Calculated properties

1. fragmentation of adsorbed AlH2(CH3) into AlH2 and CH3 adspecies on Al-terminated Ni2Al3(10-11): harmonic transition-state theory on r²SCAN+rVV10//rev-vdW-DF2 (remark: the same calculation in rev-vdW-DF2 missed its lab check on barriers) log10 k_fwd (s⁻¹) at 200 °C 4.1, log10 k_fwd (s⁻¹) at 300 °C 5.5, log10 k_fwd (s⁻¹) at 400 °C 6.5, log10 of the backward rate constant in site⁻¹ s⁻¹ at 300 °C and unit coverages 6.6, log₁₀ of the surface reaction probability per collision from the gas phase at 300 °C 0.0
2. Si(100)-(2×1), with one OH and one H on each dimer, and every OH on the same side of the row, O atom (in O2S; bonded to S, and to Si of the surface; one of 2 alike) of reacted SO2 (inserted into a surface Si-Si bond), coverage 0.85 per nm²: PBEsol ΔSCF on r²SCAN+rVV10 geometries (remark: its lab check passed, but had no case like this; the surface is metastable, as it has a lower form; other products may be lower) O 1s core-level binding energy (CLBE, from the surface's pre-adsorption vacuum level, aligned to one measured peak) 536.66 eV
3. AlN(10-10) with NH2 on all top-layer Al sites and H on all top-layer N sites, one per site, recoil ejection of NH from the surface, surface-normal impulse toward the vacuum on all of NH, linked to the slab by 3 N–Al bonds, its N located 2.61 Å below the uppermost atom, 0.93 nm² cell at 0 K: HSE06 on r²SCAN geometries (remark: not checked against measurements) frozen-fragment dissociation energy for loss of neutral NH 7.70 eV
4. a-La2O3/a-HfO2 interface with a nearby oxygen vacancy, d = 4.1 Å from interface 2 into a-HfO2, local coordination 3 × Hf: HISS (remark: one site in one model; the glass itself may hold the carrier; the same calculation in HSE06 missed its lab check) thermodynamic transition level ε(0/-2) relative to the valence band maximum of amorphous La2O3 4.80 eV
5. clean Cu2O(111), O atom (in CH3O3S; bonded to S; one of 2 alike) of reacted MeSO3H (split into CH3O3S (on Cu) and H (on O)), adsorbate coverage of 0.81 per nm²: HSE06 ΔSCF on r²SCAN+rVV10 geometries (remark: not checked against measurements; another termination may be more stable; the surface is metastable, as it has a lower form; includes a rearrangement of the slab; other products may be lower) O 1s binding energy minus that of O bonded to S in gaseous CH3SO3H -1.81 eV
6. C on O's site near the interface of amorphous HfO2 on amorphous InGa3Zn2O8, 1.9 Å into the amorphous InGa3Zn2O8 from interface 1: DFT-r2SCAN (remark: one site in one model; shallow levels aren't counted; includes a wider rearrangement of the stack) stable charge state across the a-InGa3Zn2O8 band gap 6 e
7. the reaction Ti(CH3)Cl3* → TiCl3* + CH3* on Al-terminated Al3Ti(110) precovered with 17.9 Ti per nm², 1.4 nm² cell: rev-vdW-DF2 (remark: this method missed its lab check on clean surfaces' barriers; the saddle has no imaginary mode on a rigid slab; the surface itself rearranges) saddle-point energy with respect to the gaseous reactant -6.08 eV
8. perovskite SrTiO3 with 4 Ba for Sr in 8 formula units, one quasi-random cell, (110) film at -2% biaxial strain, space group Ama2: DFT-PBEsol (remark: not checked against measurements; for one orientation of the dopants) strain energy relative to the unstrained cell 48.7 meV per formula unit, mean in-plane stress (positive for tension) -7.1 GPa
9. the second transition state in the aqueous cleavage of the Si-O bond of Si(OH)2F-OH by F⁻, 3 further explicit waters, etchant at 1 mol/L, associative path; at this point: Si-O breaks and H transfer: B3LYP-D4/C-PCM imaginary frequency (absolute value) 113 cm^-1
10. Nb2O5 with an amorphous structure, reaction Nb-O + HBr → Nb-Br + H-O of one molecule with one Nb-O bond, lowest identified by screening such bonds: rev-vdW-DF2 on r²SCAN+rVV10 geometries (remark: the same calculation in r2SCAN+rVV10 missed its lab check on reaction energies; a learned potential made the glass; the search is unsure in glasses with a metal; the attacked bond doesn't fully break) ΔE_rxn (vs. free molecule + empty glass, negative = favourable) -0.98 eV
11. hexagonal La2O3, vacancy–zirconium complex (V_{La}–Zr_{La}), lowest-energy structure taken separately for each charge: DD-r²SCAN (remark: not checked against measurements) lowest principal value of the force dipole tensor at defect charge q = -2, Fermi level at the top of the valence band (positive when it dilates the crystal) -1.9 eV, middle eigenvalue of the elastic dipole tensor, charge state -2, E_F at the valence band maximum (positive for lattice expansion) 2.0 eV, highest principal component of the elastic dipole tensor, P_max (charge state -2, Fermi level at the valence band maximum, positive for expansion of the host) 4.2 eV
12. amorphous HfO2 with 6.7 F atoms/nm², Cl atom (in ClF; bonded to F) of reacted ClF3 (split into ClF2 (on Hf) and F (on Hf)), adsorbate coverage of 0.84 per nm²: r²SCAN ΔSCF on r²SCAN+rVV10 geometries (remark: its lab check passed, but had no case like this; one small patch, and a learned potential made the glass; the surface is metastable, as it has a lower form; other products may be lower; less sure, as electrons probably drifted into a level that the hole pulls down) Cl 2p3/2 core-level binding energy (CLBE, from the surface's pre-adsorption vacuum level, aligned to one measured peak) 206.26 eV
13. gas-phase dissociative ionization e⁻ + InBr3(NHMe2) → InBr3⁺ + HNMe2 + 2 e⁻: CCSD(T)//ωB97X-D3(BJ) (remark: not checked against measurements) thermodynamic threshold energy at 0 K 11.76 eV
14. the reaction Mo(CH2CHCH2)Cp(CO)2* → MoCp(CO)2* + CH2CHCH2* on Mo(110) precovered with 9.1 CO per nm², 1.75 nm² cell: optB88-vdW//rev-vdW-DF2 (remark: the same calculation in rev-vdW-DF2 missed its lab check on clean surfaces' barriers; the barrier may be far too high, as the path may not begin at the reactant's lowest pose; the clean surface's value is doubtful) difference in gas-referenced transition-state energy between the covered and clean surfaces (covered − clean) 3.06 eV
15. Al(OH)2(H2O)–NH2 + H2O (aqueous Al–N cleavage, AlN cluster model), 3 extra explicit H2O, pure water, hydrolysis reaction: ωB97M-V/SMD//B3LYP-D4 (remark: this method missed its lab check; the metal has fewer neighbors than in many solids, so may react far more easily than its film; the metal may hold too few waters; ωB97M-V's barriers on metals are below measured ones) gas-phase electronic contribution to ΔG‡ at 25 °C -74.2 kJ/mol, implicit solvation term in ΔG‡ (25 °C) 64.7 kJ/mol, contribution of the zero-point energy change to the free energy of activation at 25 °C 2.1 kJ/mol, thermal enthalpy part of the Gibbs energy barrier at 25 °C -0.3 kJ/mol, entropy term (-TΔS) of the free energy barrier at 25 °C 42.1 kJ/mol
16. cubic Y2O3 (space group Ia-3), F on O's site next to Si on Y's site, charge -1, C1 symmetry, atom: the defect's F, with 3 Y and 1 O as neighbours: DFT-r2SCAN highest single-atom vibrational wavenumber with all other atoms frozen 474 cm^-1, second-highest vibrational wavenumber from the single-atom partial Hessian (all other atoms frozen) 255 cm^-1, Einstein-oscillator wavenumber ν̃_E for one atom vibrating along its axis of smallest force constant in an otherwise rigid lattice 199 cm^-1
17. 3C-SiC (space group F-43m), interstitial Cr, charge +1, 5 unpaired electrons, no free-carrier scattering: r²SCAN + T-matrix and Boltzmann transport (remark: this method missed its lab check on dopants that give free carriers; the defect's scattering is probably a little low; leaves out scattering by the defect's spin or reorientation; may not be converged in the phonon mesh; rough, as it's largely extrapolated to long waves) lattice thermal conductivity at 300 K for a defect concentration of 1 × 10²¹ cm⁻³ 91.4 W m⁻¹ K⁻¹
18. fifth intermediate in the aqueous cleavage of the Si-N bond of Si(OSiH3)(NH2)2-NHSiH3 (a cluster model of silicon oxynitride) by H3PO4 with H3O⁺, 3 further explicit waters, etchant at 1 mol/L, its parts already together, associative path; at this point: adduct: ωB97M-V/SMD//B3LYP-D4 Wiberg bond index of the Si–N bond to the leaving group 0.57, IAO atomic charge at the Si centre 1.81 e, partial charge on the leaving nitrogen from intrinsic atomic orbital analysis -0.97 e
19. dissociation of adsorbed SiH3N(CH3)2 into SiH2N(CH3)2* and H* on the Co/Si-terminated (100) surface of CoSi at a Cp precoverage of 1.9 nm⁻², surface cell area 1.56 nm²: harmonic transition-state theory on r²SCAN+rVV10//rev-vdW-DF2 (remark: the same calculation in rev-vdW-DF2 missed its lab check on clean surfaces' barriers; the slab's lower magnetic state isn't used; may be too fast, as any rise to the separated fragments isn't counted) log10 γ (reaction probability per gas-phase collision with the surface, no blocking by the layer, 300 °C) 0.0
20. gas-phase reaction of HfCl4 with (CH3)2NNH2 to form Hf(CH3N(CH3)NH)Cl3 by proton transfer and HCl elimination: transition-state theory with Eckart tunneling on CCSD(T)//ωB97X-D3(BJ) (remark: the same calculation in ωB97M-V missed its lab check on rates; its basis overbinds saddles with such heavy atoms, so the barrier is probably too low) log10 k at 100 °C (high-pressure limit, k in cm³ molecule⁻¹ s⁻¹) -15.6, log10 k at 200 °C (high-pressure limit, k in cm³ molecule⁻¹ s⁻¹) -15.4, log10 k at 300 °C (high-pressure limit, k in cm³ molecule⁻¹ s⁻¹) -15.3, log10 k at 400 °C (high-pressure limit, k in cm³ molecule⁻¹ s⁻¹) -15.1
21. Int-1 on the aqueous F⁻ pathway breaking the Si-O bond of the cluster Si(OH)F2-OSiH3 (model of SiO2), 4 further explicit waters, etchant at 1 mol/L, associative path; at this point: adduct: B3LYP-D4/C-PCM Si–O(leaving group) distance 1.662 angstrom
22. TiO2 in the rutile structure with Ti partially replaced by P and Li (3 and 1, respectively, in 16 formula units), space group P1, lowest-energy configuration sampled, fully relaxed at zero pressure, a ≤ b in the parent rutile frame: DFT (LDA) (remark: the same calculation in PBEsol on the r2SCAN+rVV10 structure missed its lab check; the rutile cell can't hold a distortion that may lower it) optical dielectric constant ε_opt (E ∥ a) 5.55, high-frequency relative permittivity ε_∞ in the b direction 5.60, high-frequency relative permittivity parallel to the c axis 6.65
23. InP (space group F-43m, #216), Ti substituting for In at the P core of a 90° Shockley partial, Burgers vector 1/6⟨112⟩, line along ⟨110⟩, glide plane (111), core structure: glide set, with the double-period reconstruction, one defect per 16.7 Å of line: DFT-r2SCAN (remark: this method missed its lab check in Si) binding energy to the dislocation in charge state 0 (positive = attractive) 0.22 eV, binding energy to the dislocation in charge state +1 (positive = attractive) 0.15 eV
24. amorphous In-Ga-Zn oxide (In:Ga:Zn = 5:1:6), Zn atom (bonded to 4 O at 1.93 to 2.02 Å), defect-free, quenched sample 6: HSE06 on r²SCAN geometries (remark: such values missed their lab check; a learned potential made the glass) electric quadrupole interaction constant C_Q(⁶⁷Zn) 18.7 MHz
25. the reaction AlH3(N(CH3)3)* → AlH2(N(CH3)3)* + H* on Al/Rh-terminated RhAl(110) precovered with 15.8 Rh per nm², 1.01 nm² cell: optB88-vdW//rev-vdW-DF2 (remark: the same calculation in rev-vdW-DF2 missed its lab check on clean surfaces' barriers; the clean surface's value is doubtful) difference in gas-referenced transition-state energy between the covered and clean surfaces (covered − clean) -0.57 eV
26. clean CoSi2(111) (Si-Co-Si trilayer at the surface) after uptake of 12.8 S/nm², reaction H2S(g) → S(surface) + H2(g), 1.10 nm² surface cell: r²SCAN+rVV10 (remark: not checked against measurements; a rebuilt layer, which a real surface needn't reach) cumulative average reaction energy up to this coverage, starting from zero -0.96 eV
27. monoclinic ZrO2 (space group P21/c), Mg on Zr's site next to Ti on Zr's site, in its lowest form at each charge: DFT-r2SCAN (remark: not checked against measurements) lowest principal elastic dipole moment at charge 0 (positive sign: defect expands the lattice) -14.0 eV, second-largest principal component of the elastic dipole tensor for charge state 0 (positive if the defect expands the lattice) -6.9 eV, P_1 in the 0 charge state (elastic dipole principal values ordered P_1 ≥ P_2 ≥ P_3, positive for dilatation of the crystal) -0.7 eV
28. β-Ga2O3 (space group C2/m, #12), sulfur–iron complex (S_{O}–Fe_{Ga}), charge 0, spin 5/2, on the O site with 3 Ga at a mean 1.91 Å and the Ga site with 6 O at a mean 2.00 Å, about C1 symmetry, nucleus: S with 2 Ga at 2.18 to 2.28 Å and 1 Fe at 2.31 Å, part of the defect, 2.31 Å from the atom with the most spin: r²SCAN on HSE06 geometries (remark: the isotropic part lacks core polarization) isotropic hyperfine parameter a for ³³S 7.91 MHz, ³³S axial hyperfine coupling constant b (where A∥ = a + 2b) 2.57 MHz
29. Si2N2O (space group Cmc21, #36), boron–aluminum complex (B_{Si}–Al_{Si}), charge 0, spin 1, about C1 symmetry, nucleus: N with 1 B at 1.58 Å, 1 Si at 1.77 Å and 1 Al at 1.93 Å, with the most spin: PBEsol on HSE06 geometries ¹⁴N Fermi contact hyperfine constant 8.18 MHz, axial part b of the ¹⁴N hyperfine interaction (A∥ = a_iso + 2b) 15.0 MHz, ¹⁴N NQCC 3.19 MHz, integrated spin magnetization in the atom's Voronoi volume 0.658 electrons
30. Ru (space group #194), defect pair of interstitial nitrogen and off-center fluorine substituting for ruthenium, supercell of 96 sites, pair distance 4.24 Å, 1 shared host neighbour, F with 5 and N with 5 neighbouring Ru: DFT-r2SCAN relaxation volume difference ΔΩ_rel (pair minus sum of isolated defects) -2.3 Å3, largest displacement among the host lattice atoms 0.66 angstrom, F Bader charge -0.72 e, minimum F-Ru distance 2.38 angstrom, off-center displacement of F 0.48 angstrom, N Bader charge -1.01 e
31. Si3N4/Al0.25Ga0.75N stack with interfaces on the polar Al0.25Ga0.75N faces, Ga atom (bonded to 1 H at 1.92 Å and 4 N at 1.96 to 2.02 Å; bonded to the added H; 5.8 Å into the Al0.25Ga0.75N from the interface at the metal face (0001) of Al0.25Ga0.75N) at interstitial H (charge -1; 5.1 Å into the Al0.25Ga0.75N from the interface at the metal face (0001) of Al0.25Ga0.75N) in a stack: PBEsol ΔSCF on HSE06 geometries (remark: atoms' shifts narrowly missed their lab check; one small model of the interface) Ga 2p core-level shift relative to the mean binding energy inside defect-free Al0.25Ga0.75N -0.64 eV, initial-state contribution to the Ga 2p core-level shift relative to the mean line position inside defect-free Al0.25Ga0.75N -0.65 eV, contribution of final-state effects to the gallium 2p XPS peak shift from the mean position inside the Al0.25Ga0.75N without the defect 0.01 eV
32. rhombohedral perovskite AlLaO3, vacancy–hafnium complex (V_{La}–Hf_{Al}), lowest-energy structure taken separately for each charge: DD-r²SCAN (remark: rough, as the host's stress is far from linear; not checked against measurements) pressure coefficient of the (-1/-2) charge transition level with respect to the valence band edge -4 meV/GPa, pressure coefficient of the (-1/-2) transition level relative to the conduction band, as depth below the CBM -4 meV/GPa